Computed values

| Crystal | Symmetry | System | Method | Remark | Result |
|---|---|---|---|---|---|
| LaP2 (lanthanum diphosphide) | Cc | (010) surface plane | RPBE | - | ΔE_OH* (RPBE) -1.46 eV; ΔE_CO* (RPBE) -0.62 eV; E_ads(OH) − E_ads(CO) (RPBE) -0.84 eV |
| AgSc2Zn16 (0001) | R3m | - | RPBE | relaxed again to a volume 8% larger than its try's | ΔE_OH* (RPBE) -1.11 eV; Ead of Cl using RPBE -1.67 eV; Cl adsorption energy minus OH adsorption energy (RPBE) -0.561 eV |
| CuIrO4 (010) | Cmmm | - | RPBE | relaxed again to a b axis 21% longer than its try's | ΔE_OH* (RPBE) 2.08 eV |
| CaIrO3 | Pnma | (010) surface | RPBE | - | ΔE_OH* (RPBE) 0.32 eV; ΔE_OOH* (RPBE) 3.28 eV; E_ads(OH) − E_ads(OOH) (RPBE) -2.962 eV |
| Ir3S8 (02-21) | R-3 | - | RPBE | - | ΔE_OH* (RPBE) 0.67 eV |
| GdZn2 (011) | Imma | - | RPBE | - | ΔE_OH* (RPBE) -1.40 eV; Ead of Cl using RPBE -2.18 eV; Cl adsorption energy minus OH adsorption energy (RPBE) -0.777 eV |
| Ni3Pt2Sn4 (10-10) | P3m1 | - | RPBE | - | ΔE_OH* (RPBE) 0.01 eV; Ead of Cl using RPBE -1.04 eV; Cl adsorption energy minus OH adsorption energy (RPBE) -1.043 eV |
| CrIrO4 | Cmmm | (010) surface | RPBE | - | ΔE_OH* (RPBE) 0.58 eV; ΔE_OOH* (RPBE) 3.62 eV; E_ads(OH) − E_ads(OOH) (RPBE) -3.043 eV |
| CoZnZr (010) | Cmcm | slab: large | RPBE | - | ΔE_OH* (RPBE) -1.45 eV |
| InPd8Sb2 (100) | C2/m | - | RPBE | - | ΔE_OH* (RPBE) 0.64 eV; ΔE_OOH* (RPBE) 3.98 eV; E_ads(OH) − E_ads(OOH) (RPBE) -3.335 eV |
| Co3ScZn9 (001) | C2/m | - | RPBE | - | ΔE_OH* (RPBE) -0.37 eV; Ead of Cl using RPBE -1.28 eV; Cl adsorption energy minus OH adsorption energy (RPBE) -0.908 eV |
| Cu4Ge2Tm | P42/mnm | - | RPBE | −1.39 eV on another face | ΔE_OH* (RPBE) -0.97 eV |
| Bi3La4Te | I4/mmm | slab: large | RPBE | - | ΔE_OH* (RPBE) -1.05 eV; ΔE_OOH* (RPBE) 2.20 eV; E_ads(OH) − E_ads(OOH) (RPBE) -3.246 eV |
| Cu3Pd2Pr (101) | Imm2 | - | RPBE | - | ΔE_OH* (RPBE) -0.51 eV |
| NiIrO4 | Cmmm | (010) surface | RPBE | - | ΔE_OH* (RPBE) 1.54 eV |
| Cu2Ga3Nd3 (010) | Cmcm | slab: large | RPBE | - | ΔE_OH* (RPBE) -1.58 eV |
| NTi2Zn | Cmcm | - | RPBE | −1.41 eV on another face | ΔE_OH* (RPBE) -0.737 eV |
| Mg3Rh2Al | Fd-3m | (111) surface | RPBE | - | ΔE_OH* (RPBE) -1.38 eV |
| LuNi2Ge2 | I4/mmm | (103) surface | RPBE | - | ΔE_OH* (RPBE) -0.66 eV; Ead of Cl using RPBE -1.21 eV; Cl adsorption energy minus OH adsorption energy (RPBE) -0.546 eV |
| B2 AuZn (110) | - | - | RPBE | - | ΔE_OH* (RPBE) 0.25 eV; Ead of Cl using RPBE -0.44 eV; Cl adsorption energy minus OH adsorption energy (RPBE) -0.685 eV |
| Pt2Te3 (0001) | R-3m | - | RPBE | - | ΔE_OH* (RPBE) 1.35 eV; ΔE_OOH* (RPBE) 4.63 eV; E_ads(OH) − E_ads(OOH) (RPBE) -3.274 eV |
| Y2V2O7 | Fd-3m | (111) surface | RPBE | - | ΔE_OH* (RPBE) -0.42 eV; ΔE_OOH* (RPBE) 2.89 eV; E_ads(OH) − E_ads(OOH) (RPBE) -3.309 eV |
| In2N3Ti5 (0001) | R-3m | slab: large | RPBE | - | ΔE_OH* (RPBE) -2.321 eV |
| Nb3PtTa4 (110) | P4/mmm | slab: large | RPBE | - | ΔE_OH* (RPBE) -1.65 eV |
| CuNiSe2 (10-11) | P3m1 | slab: large | RPBE | - | ΔE_OH* (RPBE) 1.18 eV; ΔE_OOH* (RPBE) 4.44 eV; E_ads(OH) − E_ads(OOH) (RPBE) -3.26 eV |
| C2HfZr3 (0001) | R-3m | slab: large | RPBE | - | ΔE_OH* (RPBE) -2.458 eV |
| MoAl2 | Cmcm | (131) surface, slab: large | RPBE | - | ΔE_OH* (RPBE) -1.082 eV |
| Ta3Ti2W (01-1) | P-1 | slab: large | RPBE | - | ΔE_OH* (RPBE) -1.85 eV |
| ErRhSn (11-21) | P-62m | slab: large | RPBE | - | ΔE_OH* (RPBE) -1.32 eV |
| Mg12Pt7Sr2 (0001) | P-6 | - | RPBE | - | ΔE_OH* (RPBE) -1.61 eV |
| BaCu8As4 | I4/m | (110) surface | RPBE | - | ΔE_OH* (RPBE) -0.41 eV; Ead of Cl using RPBE -1.47 eV; Cl adsorption energy minus OH adsorption energy (RPBE) -1.052 eV |
| AlFe3Mn4 (111) | Fmmm | slab: large | RPBE | - | ΔE_OH* (RPBE) -0.76 eV |